First-principles data

With HSE06-D3(BJ)//r2SCAN+rVV10, we obtain for the reaction O-H* + Ru(PhEt)(Et-chd) → O-Ru(PhEt)(Et-chd·H)* (Ru(PhEt)(Et-chd) = (1-ethyl-1,4-cyclohexadiene)(ethylbenzene)ruthenium) at a full inhibitor layer of acetic acid (bound by AcOH + OH* → C2H3O2* + H2O; 3.4 per nm²), less one molecule per cell, on amorphous SiO2 with 4.1 OH per nm² (1.45 nm² cell) (remark: not checked against measurements; a spectator ligand has slipped on or left its metal; an unconfirmed saddle; one patch of a glass that a learned potential made; the slab has a lower form) a transition-state energy (relative to the separated reactants) of 0.97 eV and a shift of the transition-state energy by the inhibitor (inhibited less uninhibited surface, each at its best site) of 1.77 eV. Calculations on the reaction Hf(NO3)4 → HfN4O12* (with its ring open) at a full inhibitor layer of acetic acid (bound by AcOH → C2H3O2* + ½ H2; 7.4 per nm²) on clean W(110) (slab cell with a surface area of 1.48 nm²) with r2SCAN+rVV10 (remark: not checked against measurements; a higher saddle may lie on the way; an unconfirmed saddle; its electronic state is in doubt; other bonds change too; the inhibitors move aside, over an unknown barrier) yield a transition-state energy (relative to the separated reactants) of -1.08 eV. Calculations on the reaction N-H* + Ru(tmm)(CO)3 → N-Ru(CO)3(tmm·H)* (Ru(tmm)(CO)3 = tricarbonyl(trimethylenemethane)ruthenium) at a full inhibitor layer of acetic acid (bound by AcOH + NH2* → C2H3O2* + NH3; 4.3 per nm²), less one molecule per cell, on amorphous Si3N4 with 4.3 NH2 and 4.3 NH per nm² (1.16 nm² cell) with r2SCAN+rVV10 (remark: not checked against measurements; from a constrained structure, not a true saddle; its edge-sharing tetrahedra may be unusually reactive; one patch of a glass that a learned potential made; the slab has a lower form; the true top may be higher) yield a transition-state energy (relative to the separated reactants) of 0.77 eV, an activation barrier (from the adsorbed state) of 1.47 eV and a shift of the transition-state energy by the inhibitor (inhibited less uninhibited surface, each at its best site) of 0.40 eV. With RPBE//r2SCAN+rVV10, we obtain for the reaction RuCp2 → C10H9Ru* + H* (by C-H scission; RuCp2 = bis(cyclopentadienyl)ruthenium) on clean Ru(0001) (slab cell with a surface area of 1.01 nm²) (remark: r2SCAN+rVV10 missed its lab check on barriers; a higher saddle may lie on the way) a transition-state energy (relative to the separated reactants) of 0.78 eV.